DFT results

With PBEsol, we obtain for orthorhombic GaBAsSb (I2<sub>1</sub>2<sub>1</sub>2<sub>1</sub>, orthorhombic) a volume of 20.0 A^3/atom.